DFT results

We ran MACE-MPA-0 (machine-learned potential) on BeZn2STe2 in P63mc, No. 186 and found that its formation energy is -0.53 eV/atom.